Computed values

We ran r²SCAN on Ba2CaRuO6 in No. 87 (remark: not the ground state) and found that its DOS within ~0.4 eV of E_F is 0.335 states/eV per atom, its spin polarization near the Fermi level is 97.80 % and its highest spin moment of any atom is 1.390 μ_B.

We ran r2SCAN+SOC on the neutral Ir vacancy (V_Ir) (site 4 of 4) in ZrTa2Ir9 in No. 123 (periodic cell with 24 atoms) and found that its DOS within ~0.4 eV of E_F is 0.581 states/eV per atom.

We ran r2SCAN+SOC on MgLa2Zn4In3 in No. 21 and found that its DOS within ~0.4 eV of E_F is 0.363 states/eV per atom.

When MgHf2Pd9 in No. 123 is calculated with HISS, the DOS within ~0.4 eV of E_F is 0.223 states/eV per atom.

We ran MS-PBEl on Hf5S8 in R-3m and found that its DOS within ~0.4 eV of E_F is 0.308 states/eV per atom.

When Sr substituting for Ca in CaAuIn2 in Cmcm (1 in 8) is calculated with MS0, the DOS within ~0.4 eV of E_F is 0.306 states/eV per atom.

We ran LDA on zirconium monosilicide in No. 15 and found that its DOS within ~0.4 eV of E_F is 0.354 states/eV per atom.

We ran HSE06 on Pt-site Ta (Ta_Pt) in B20 PtAl (1/32 substitution) and found that its DOS within ~0.4 eV of E_F is 0.161 states/eV per atom.